Computed values

When an oxygen self-interstitial in high-temperature barium metasilicate is calculated with hybrid DFT (HSE06), the transition level ε(0/+1) measured from the VBM is 0.90 eV and the transition level ε(0/+1) measured down from the CBM is 5.49 eV.